Task: estimate the LDA+SOC result for Al1 Au1 Ni1 Pd3 [P-6m2, no. 187] (remark: doubtful).
Answer: DOS within ~0.2 eV of E_F 0.504 states/eV per atom

Task: estimate the BEEF-vdW result for YGaO3 [Pm-3m] (on the lattice of LaGaO3).
Answer: calculated bandgap 2.71 eV

Task: estimate the HSE06+D3(BJ) result for As1 Cd1 I1 [P2_1/m, no. 11] ((001) biaxial strain, ε = +3%).
Answer: calculated bandgap 0.00 eV

Q: What does PET-OMat-S (machine-learned potential) give for Ag3 Sn1 Sr4 [Pmm2, no. 25]?
A: The mean atomic volume is 33.1 Å^3/atom.

Q: What does TM give for cubic barium zirconate [Pm-3m, no. 221] ((110) biaxial strain, ε = -1%) (remark: doubtful)?
A: The directional harmonic mean hole mass ⟨1/m_h*⟩⁻¹ is 1.242 m0.

Q: What does DFT (PBEsol) give for rutile copper(II) fluoride [P4_2/mnm, no. 136] (remark: doubtful)?
A: The mean distance to the closest neighbouring atom is 1.948 Å.

Q: What does HISS give for Ag4 In3 Sn3 [P2/c, no. 13]?
A: The calculated bandgap is 0.00 eV.

Q: What does HSE06 hybrid DFT give for Ba1 Br6 La1 Na1 [P3, no. 143]?
A: The mean atomic volume is 30.9 Å^3/atom.

Q: What does TM give for Al2 Mo1 Ti3 [P4/mmm, no. 123] (P = 2 GPa)?
A: The mean atomic volume is 15.7 Å^3/atom.

Task: estimate the MACE-MPA-0 (machine-learned potential) result for As1 Ga2 In8 P1 Sb8 [C222, no. 21].
Answer: θ_D^el 198.8 K

Task: estimate the LAK result for Ca1 Co1 Ge1 [P4/nmm, no. 129] (P = 6 GPa).
Answer: DOS within ~0.2 eV of E_F 0.490 states/eV per atom

Q: What does r²SCANh give for Na2 S4 Ta1 V1 [P-6, no. 174] (remark: doubtful: it includes the strain energy of another functional's geometry)?
A: The relative energy E_rel (reference: P-6m2 ordering) is -6.856 meV/atom.

Q: What does r2SCAN meta-GGA give for As4 Ga7 Sb3 [R3, no. 146] (same cell size and shape as In7As4Sb3)?
A: The G_VRH is 27.31 GPa, the polycrystalline Young's modulus (Hill) is 54.86 GPa, the single-crystal elastic constant C11 is 56.09 GPa, the single-crystal elastic constant C12 is 0.65 GPa, the single-crystal elastic constant C13 is -1.69 GPa and the single-crystal elastic constant C33 is 59.27 GPa.

Task: estimate the rSCAN result for Au1 Ba1 Sc1 Se3 [P2_1/m, no. 11] (remark: doubtful: it includes the strain energy of another functional's geometry).
Answer: ΔH_f -1.60 eV per atom

Task: estimate the HSE06 hybrid DFT result for Fe1 Ir2 Mo1 [P4/mmm, no. 123] (uniaxially strained by -1.2% along [001]).
Answer: DOS within ~0.2 eV of E_F 0.424 states/eV per atom, average Fermi velocity 5.004 10⁵ m/s, energy relative to the unstrained structure 2.972 meV/atom and uniaxial stress (tension positive) -5.771 GPa

Q: What does DFT (PBEsol) give for Pb2ZnSnTe4 [R3m]?
A: The ΔH_f is -0.27 eV per atom.

Task: estimate the r2SCAN meta-GGA result for SrO2 [Pnma] (+1.5% biaxial strain in the (010) plane, other dimensions held) (remark: doubtful: the k-points may have missed a band edge, or a crossing of bands).
Answer: conduction-band effective mass 1.06 m0

Q: What does MACE-MPA-0 (machine-learned potential) give for Ca5 Cr1 Se6 [C2/m, no. 12] (remark: without LO-TO splitting)?
A: The highest Γ-point phonon frequency is 240 cm^-1.

Q: What does GAM give for Ti3Co2PdSi3 [Cm]?
A: The calculated bandgap is 0.00 eV.

Task: estimate the r2SCAN meta-GGA result for Cu1 Ni1 Pt6 [I4/mmm, no. 139].
Answer: DOS within ~0.2 eV of E_F 1.433 states/eV per atom

Task: estimate the HSE06 hybrid DFT result for Cr1 F6 Zn1 [R-3, no. 148].
Answer: net magnetization 0.25 μB per atom

Q: What does DFT (PBEsol) give for Al4 Co5 Ru1 Ti1 W1 [Pmmm, no. 47]?
A: The ΔH_f is -0.46 eV per atom.

Task: estimate the DFT (PBEsol) result for Ag2 Cu2 Ni3 [C2/m, no. 12] (same cell size and shape as Pd3Ag2Cu2).
Answer: DOS within ~0.2 eV of E_F 1.203 states/eV per atom, spin polarisation of the electronic states near the Fermi level -39.80 %, G_VRH 29.19 GPa, polycrystalline Young's modulus (Hill) 77.33 GPa, maximum spin magnetic moment on a single atom 0.197 μB and Hill-averaged Poisson ratio 0.324

Q: What does HSE06 hybrid DFT give for Al4 Co1 Pt1 Rh2 [R-3m, no. 166] ((0001) biaxial strain, ε = -1%)?
A: The calculated bandgap is 0.00 eV.